Computed values

[rev-vdW-DF2] GaFeI₆ (Cm), pressurized to 0.5 GPa: magnetization M = 0.6 Bohr magnetons per atom
[r²SCAN] GaPd₅ (Pmmn): K0 = 181 GPa
[r²SCAN] CaH₂F₄ (Fddd): electron effective mass m* = 0.58 m0
[HSE06] Al₄CdP₄Te (R3m): mass per unit volume = 3.452 g/cc, average nearest-neighbor distance = 2.419 angstrom, length of lattice vector a = 3.957 angstrom, length of lattice vector c = 50.22 angstrom, avg. NN distance at the Te site (4 neighbors) = 2.726 angstrom
[PBEsol] TiCo3Pd5 (Imm2): D(E) averaged from about 0.2 eV below to about 0.2 eV above EF = 1.032 states/eV per atom, spin polarisation in the vicinity of the Fermi level = -62.52 %, highest spin moment of any atom = 1.750 μB
[r2SCAN-L] NiMn₂W (P4/mmm): magnetization M = 0.5 Bohr magnetons per atom
[WC] rock-salt CsCl (Fm-3m): calculated electronic band gap = 5.0 eV [lab value: CsCl (Pm-3m): band gap 8.3 eV]
[r2SCAN+D3(BJ)] C₁₀H₁₂P₂O₄ (P1̄), pressurized to 0.5 GPa: harmonic mean of the directional hole effective masses = 1.937 m0
[PBEsol] ordered PbS₀.₅Te₀.₅ (R3m), under biaxial strain of +1% in the (0001) plane, other dimensions fixed: E_strain = 1.999 meV/atom, mean in-plane normal stress in the tension-positive convention = 1.111 GPa
[HSE12s] AlSr₃ (P4/mmm): mean atomic volume = 43 Å³ per atom
[PET-OMat-S (machine-learned potential)] Mg6OsS6O2 (I4/mmm): elastic stiffness coefficient c44 = 36.84 GPa, ν (Hill average) = 0.244, polycrystalline P-wave velocity = 6.026 km s⁻¹, speed of sound (shear waves, polycrystal) = 3.506 km s⁻¹, Debye temperature ΘD from the average sound velocity = 449.6 K
[r²SCAN] NiLaGeN (P4/nmm): formation energy from the elements = -1.0 eV per atom
[DD-RSH-CAM] CsSbTe2 (R3m): calculated electronic band gap = 1.1 eV
[PBEsol] FeRbCl₃ (Pm3̄m), ε_[001] = +0.75%, uniaxial: mean atomic volume = 23 Å³ per atom
[MACE-MPA-0 (machine-learned potential)] Ti₆CSb (R3̄): elastic stiffness coefficient c44 = 49.91 GPa, ν (Hill average) = 0.303, polycrystalline P-wave velocity = 6.133 km s⁻¹, speed of sound (shear waves, polycrystal) = 3.261 km s⁻¹, Debye temperature ΘD from the average sound velocity = 429.8 K
[MN15-L] MgPbS₂ (I4̄2d): calculated Eg (direct) = 1.858 eV
[MACE-MPA-0 (machine-learned potential)] Ti₂P₂O₉ (P2₁/c), ε_[010] = +1.6%, uniaxial: E_strain = 0.869 meV/atom, σ (uniaxial, tension positive) = 1.060 GPa
[MS1] Ir₂MgSi₂ (Pmmn) (remark: doubtful: it includes the strain energy of another functional's geometry): formation energy from the elements = -0.4 eV per atom
[PET-MAD-S 1.6 (machine-learned potential)] AgY₅Se₈ (I4̄): wavenumber of the lowest-lying optical phonon at the Brillouin zone centre (negative if imaginary) = 26.31 cm⁻¹
[MACE-MPA-0 (machine-learned potential)] BiInLi₂Br₆ (R3̄): GH = 6.37 GPa, Hill-averaged Young's modulus = 16.56 GPa, ν (Hill average) = 0.300, polycrystalline P-wave velocity = 2.379 km s⁻¹, speed of sound (shear waves, polycrystal) = 1.272 km s⁻¹, Debye temperature ΘD from the average sound velocity = 130.0 K
[PET-OMat-S (machine-learned potential)] TiSc₄AsTe₂ (P2/m) (remark: not the ground state): formation energy from the elements = -0.6 eV per atom
[LDA] Al₃Ni₂Ru₄Ti₂Si (I4mm): D(E) averaged from about 0.4 eV below to about 0.4 eV above EF = 0.384 states/eV per atom
[r2SCAN+rVV10] W2Au (C2/m): mean atomic volume = 16 Å³ per atom
[r²SCAN] Ag5Au2 (C2/m), +1% biaxial strain in the (100) plane: D(E) averaged from about 0.2 eV below to about 0.2 eV above EF = 0.261 states/eV per atom, E_strain = 1.138 meV/atom, mean in-plane normal stress in the tension-positive convention = 1.105 GPa